DFT results

r2SCAN with HSE06 band edges gives the point defect H_i in 3R-CuO2Rh a (+/0) CTL above the VBM of 0.48 eV and a (+/0) CTL below the CBM of 1.77 eV.